Computed values

At the the study of doping limits (r2SCAN, against HSE06's band edges) level, monoclinic ordered In<sub>0.75</sub>Ga<sub>0.25</sub>N (space group Cm) shows a n-type doping limit below the conduction-band bottom of -2.29 eV, a p-type doping limit above the valence-band top of 0.48 eV and a higher doping limit of 0.48 eV.